Y$_{2}$Cu$_{4}$Bi$_{5}$ [I4/mmm] (at the lattice parameters of Y$_{2}$Cu$_{4}$Sb$_{5}$) was studied in HSE06 hybrid DFT, where its average DOS within approximately ±0.4 eV of the Fermi level equals 0.244 states/eV per atom.

Al3SbAs2 [P-3m1] (P-3m1 order with 33% unlike pairs) was studied in TPSS, where its average DOS within approximately ±0.4 eV of the Fermi level equals 0.304 states/eV per atom.

Ni$_{2}$CoAuSe$_{8}$ [C2/m] was studied in r2SCAN meta-GGA, where its average DOS within approximately ±0.4 eV of the Fermi level equals 0.421 states/eV per atom.

Ta2MnPd9 [I4/mmm] (-2.4% uniaxial strain along [100]) was studied in r2SCAN meta-GGA (remark: not the ground state), where its average DOS within approximately ±0.4 eV of the Fermi level equals 0.467 states/eV per atom, its spin polarization P close to the Fermi level equals 7.16 %, its maximum local spin moment equals 4.403 μ_B, its energy difference ΔE with respect to the unstrained lattice equals 7.660 meV per atom and its uniaxial tensile stress (negative in compression) equals -7.046 GPa.

LaMnAl$_{6}$ [P4/mmm] (spin-polarized, FM) was studied in WC, where its average DOS within approximately ±0.4 eV of the Fermi level equals 0.513 states/eV per atom, its spin polarization P close to the Fermi level equals -38.93 % and its maximum local spin moment equals 2.483 μ_B.

HfRhPb [Pnma] (-0.75% [100] uniaxial strain) was studied in r2SCAN meta-GGA, where its average DOS within approximately ±0.4 eV of the Fermi level equals 0.529 states/eV per atom, its energy difference ΔE with respect to the unstrained lattice equals 0.332 meV per atom and its uniaxial tensile stress (negative in compression) equals -0.568 GPa.

Co$_{6}$Mg$_{3}$Al$_{2}$Si [Immm] (at p = 4.5 GPa) was studied in AM05, where its average DOS within approximately ±0.4 eV of the Fermi level equals 0.650 states/eV per atom.

Fe$_{2}$Co$_{3}$Ge [P$\bar{3}$m1] was studied in MS2, where its average DOS within approximately ±0.4 eV of the Fermi level equals 0.492 states/eV per atom, its spin polarization P close to the Fermi level equals -31.90 % and its maximum local spin moment equals 3.006 μ_B.

SrPtSbAs [Cm] was studied in DFT (PBEsol), where its average DOS within approximately ±0.4 eV of the Fermi level equals 0.335 states/eV per atom and its relative energy vs. Amm2 ordering equals 0.014 meV per atom.

Sn$_{2}$Pt$_{3}$SSe$_{9}$ [Cm] was studied in rev-vdW-DF2, where its average DOS within approximately ±0.4 eV of the Fermi level equals 0.175 states/eV per atom.

Within r2SCAN meta-GGA, VCo$_{3}$ [P6$_{3}$/mmc] ((0001) plane strained biaxially by -3%) (remark: doubtful: the average over energy may be far from the value at the Fermi level itself, and can even change the other way) is found to have an average DOS within approximately ±0.4 eV of the Fermi level of 0.777 states/eV per atom.

Ta$_{2}$NbW$_{8}$ [C2/m] (at p = 6 GPa) was studied in optPBE-vdW, where its average DOS within approximately ±0.4 eV of the Fermi level equals 0.433 states/eV per atom.

Within r²SCAN+rVV10, VZnHgGa [Pmmm] is found to have an average DOS within approximately ±0.4 eV of the Fermi level of 0.456 states/eV per atom.

MnCo2Al2Ga2 [P4mm] was studied in r2SCAN meta-GGA (remark: doubtful), where its average DOS within approximately ±0.4 eV of the Fermi level equals 0.428 states/eV per atom, its spin polarization P close to the Fermi level equals -5.34 % and its maximum local spin moment equals 2.834 μ_B.

Within HSE06 hybrid DFT, La2NiSn [Pnma] is found to have an average DOS within approximately ±0.4 eV of the Fermi level of 0.527 states/eV per atom.

Ti$_{4}$Ru$_{2}$NiAl$_{9}$ [P4mm] (uniaxial strain ∥ [001]: +3%, transverse dimensions constant) was studied in DFT (PBEsol), where its average DOS within approximately ±0.4 eV of the Fermi level equals 0.708 states/eV per atom, its energy difference ΔE with respect to the unstrained lattice equals 7.296 meV per atom and its uniaxial tensile stress (negative in compression) equals 5.363 GPa.

Ti8SiGeC4S2 [Imm2] (at 16 GPa) was studied in vdW-DF3-opt2, where its average DOS within approximately ±0.4 eV of the Fermi level equals 0.328 states/eV per atom.

CrIr$_{2}$ [I4/mmm] (at the lattice parameters of CrPt$_{2}$) was studied in DFT (PBEsol), where its average DOS within approximately ±0.4 eV of the Fermi level equals 1.104 states/eV per atom, its maximum local spin moment equals 1.111 μ_B, its magnetocrystalline anisotropy per atom (positive favours an easy axis over an easy plane) equals 0.059 meV per atom, its magnetocrystalline anisotropy constant K (K > 0 for an easy axis) equals 0.680 MJ/m³ and its element-resolved orbital moment for the most magnetic element equals 0.040 μ_B.

IrCr2SbO8 [Cmmm] was studied in DFT-LDA, where its average DOS within approximately ±0.4 eV of the Fermi level equals 0.290 states/eV per atom, its spin polarization P close to the Fermi level equals 66.53 % and its maximum local spin moment equals 2.298 μ_B.

Within GFN1-xTB (tight binding), Ge$_{5}$Si$_{10}$C [P3m1] (biaxially strained by +2% in the (0001) plane, cell otherwise fixed) is found to have an average DOS within approximately ±0.4 eV of the Fermi level of 0.165 states/eV per atom, an energy difference ΔE with respect to the unstrained lattice of 11.28 meV per atom and a mean in-plane stress (negative in compression) of 3.931 GPa.

Within DFT (PBEsol), RuIr$_{3}$O$_{8}$ [Immm] ((100) plane strained biaxially by -3%) is found to have an average DOS within approximately ±0.4 eV of the Fermi level of 0.442 states/eV per atom, an energy difference ΔE with respect to the unstrained lattice of 30.56 meV per atom and a mean in-plane stress (negative in compression) of -16.03 GPa.

Within OFR2, Ga$_{2}$B$_{4}$N$_{5}$As [P3m1] (at the lattice parameters of Ga$_{2}$B$_{4}$N$_{5}$P) is found to have an average DOS within approximately ±0.4 eV of the Fermi level of 0.231 states/eV per atom.

Within r2SCAN meta-GGA, Mn4Ru8SbAs3 [Pm-3m] is found to have an average DOS within approximately ±0.4 eV of the Fermi level of 0.518 states/eV per atom, a spin polarization P close to the Fermi level of 88.20 % and a maximum local spin moment of 3.717 μ_B.

orthorhombic La$_{2}$CuO$_{4}$ (shear strain of +2.25% between the [001] and [100] directions) was studied in r2SCAN meta-GGA, where its average DOS within approximately ±0.4 eV of the Fermi level equals 0.143 states/eV per atom, its energy difference ΔE with respect to the unstrained lattice equals 2.060 meV per atom and its shear stress equals 2.142 GPa.